Simulation summary

When the reaction O-[C3H9Si]* + RuCp2 → O-Ru(C5H5)* + [C3H9Si]C5H5 (RuCp2 = bis(cyclopentadienyl)ruthenium) at a full inhibitor layer of (dimethylamino)trimethylsilane (bound by SiMe3(NMe2) + H* → SiC3H9* + C2H7N; 2.8 per nm²), less one molecule per cell, on amorphous SiO2 film surface with an areal OH density of 4.1/nm² (1.45 nm² surface unit cell) is calculated with HSE06-D3(BJ)//r²SCAN+rVV10 (remark: not checked against measurements; a higher saddle may lie on the way; an unconfirmed saddle; one patch of a glass that a learned potential made; the slab has a lower form), the ΔE‡ relative to the separated reactants is 3.55 eV and the activation barrier relative to the adsorbed state is 4.33 eV.